Simulation summary

LiB (space group P63/mmc) by r²SCAN -> enthalpy of formation -0.2 eV per atom
Dy2Hg2Sn (space group P4/mbm) by PBEsol (remark: 4f moments left out) -> total magnetic moment per atom 0.0 μ_B/atom
Pb2HgO3 (space group C2/c) by r2SCAN+rVV10 -> calculated E_gap 1.3 eV
Al2C2Sc (space group P-3m1) by phonons alone in r2SCAN, at 300 K -> electronic mean free path ℓ at T = 300 K calculated with r²SCAN 8.1 nm